First-principles data

Within vdW-DF-cx, a sulfur atom occupying a bismuth lattice site (S_{Bi}) in SrZnBiF (P4/nmm, tetragonal) (1 out of 8) (remark: doubtful) is found to have a substitution energy of -1.4 eV.